Calculated properties

Crystal & Space group & Case & Theory & Remark & Result \\
\hline
MnFe$_4$Ni (010) surface & No. 38 & 7.1 Å thick & DFT (LDA) & - & density of states within about 0.2 eV of the Fermi level 1.404 states/eV per atom; spin polarisation near the Fermi level -21.29 %; largest spin moment on one atom 3.886 μB \\
ScNiC$_2$ & - & (100)-cut slab, t ≈ 8 Å, outermost Ni atoms replaced with Fe & DFT-r2SCAN & - & density of states within about 0.2 eV of the Fermi level 0.399 states/eV per atom; spin polarisation near the Fermi level -28.91 %; largest spin moment on one atom 2.751 μB \\
SrCa2Zn3 & P4/mmm & - & DFT-PBEsol & - & density of states within about 0.2 eV of the Fermi level 0.701 states/eV per atom \\
Mg2Pd & I4/mcm & (101) surface, 10.5 Å film & r2SCAN+SOC & - & density of states within about 0.2 eV of the Fermi level 0.411 states/eV per atom \\
ZrCu$_3$ (0001) surface & No. 194 & 4.2 Å thick & DFT-HSE06 & doubtful & density of states within about 0.2 eV of the Fermi level 0.667 states/eV per atom \\
Au6Ag2In & C2/m & (100) surface, 8.7 Å film & DFT-PBEsol & - & density of states within about 0.2 eV of the Fermi level 0.294 states/eV per atom \\
Ti2MoSb & P4/mmm & (110) surface, 12.0 Å film & DFT-PBEsol & - & density of states within about 0.2 eV of the Fermi level 0.872 states/eV per atom \\
Ni$_4$Zn (110) surface & No. 87 & 11.8 Å thick & DFT-PBEsol & - & density of states within about 0.2 eV of the Fermi level 1.428 states/eV per atom; spin polarisation near the Fermi level -61.99 %; largest spin moment on one atom 0.556 μB \\
Sc$_6$In$_2$O (111) surface & No. 225 & 10.3 Å thick & DFT-PBEsol & - & density of states within about 0.2 eV of the Fermi level 1.292 states/eV per atom \\
Ni$_3$Sn$_2$Sb (110) surface & No. 63 & 5.9 Å thick & r2SCAN+rVV10 & - & density of states within about 0.2 eV of the Fermi level 0.600 states/eV per atom \\
CaPd$_4$In$_2$ & - & (100)-cut slab, approximately 12 Å thick, indexed in the unit cell of the ordered structure & HSEsol & - & density of states within about 0.2 eV of the Fermi level 0.329 states/eV per atom \\
Sc2SbSe & P-6m2 & (11-20) surface, 9.8 Å film & DFT-PBEsol & - & density of states within about 0.2 eV of the Fermi level 0.496 states/eV per atom \\
AuCu$_2$In$_4$ (100) surface & No. 12 & 7.1 Å thick & DFT-r2SCAN & - & density of states within about 0.2 eV of the Fermi level 0.318 states/eV per atom \\
Nb2Mo3Si10 & Fmmm & (010) surface, 8.0 Å film & DFT-HSE06 & - & density of states within about 0.2 eV of the Fermi level 0.293 states/eV per atom \\
VFeGa (110) surface & No. 107 & 14.1 Å thick & DFT-PBEsol & - & density of states within about 0.2 eV of the Fermi level 0.829 states/eV per atom \\
Y$_2$NiN$_2$ & No. 139 & - & EV93 & - & density of states within about 0.2 eV of the Fermi level 0.249 states/eV per atom \\
Sc$_2$ZrAl$_5$ (100) surface & No. 139 & 10.2 Å thick & DFT-HSE06 & - & density of states within about 0.2 eV of the Fermi level 0.301 states/eV per atom \\
Y$_4$CuIn (010) surface & No. 11 & 10.4 Å thick & DFT-PBEsol & - & density of states within about 0.2 eV of the Fermi level 1.268 states/eV per atom \\
CaMgCu & No. 189 & - & r2SCAN+D3(BJ)-ATM & - & density of states within about 0.2 eV of the Fermi level 0.568 states/eV per atom \\
V$_2$Pd & No. 129 & - & DFT-HSE06 & - & density of states within about 0.2 eV of the Fermi level 0.634 states/eV per atom \\
VRu$_3$ & - & (111)-cut slab, t ≈ 9 Å, outermost Ru atoms replaced with Ni & DFT (LDA) & - & density of states within about 0.2 eV of the Fermi level 1.181 states/eV per atom \\
Pt$_2$Au$_3$Ag$_2$ & No. 12 & - & HSE03 & - & density of states within about 0.2 eV of the Fermi level 0.326 states/eV per atom \\
Pd4Au3Sn2 & C2/m & (010) surface, 4.1 Å film & WC & doubtful & density of states within about 0.2 eV of the Fermi level 0.446 states/eV per atom \\
CrRh$_4$ & No. 87 & - & BLYP & - & density of states within about 0.2 eV of the Fermi level 1.070 states/eV per atom; spin polarisation near the Fermi level 18.69 %; largest spin moment on one atom 1.930 μB \\